Q: What does HSE06 hybrid DFT give for N on O's site next to a vacancy of O in alpha-Al2O3 (R-3c) (charge +2, spin 1/2, about C1 symmetry, nucleus: Al with 4 O at 1.75 to 1.96 Å and 1 N at 1.86 Å, 1.86 Å from the atom with the most spin) (remark: the isotropic part lacks core polarization)?
A: The ²⁷Al isotropic hyperfine coupling constant is -31.8 MHz and the ²⁷Al anisotropic hyperfine constant b (A∥ = a + 2b) is 1.05 MHz.